Computed values

Within B2GP-PLYP-D3(BJ)//ωB97X-D3(BJ), gaseous Ru(allyl)2(cod) (name: bis(allyl)(1,5-cyclooctadiene)ruthenium) (remark: not checked against measurements; the ion is at best metastable) is found to have an adiabatic electron affinity (the anion is rearranged) of -0.24 eV and an anion vertical detachment energy (the anion is rearranged) of 1.52 eV.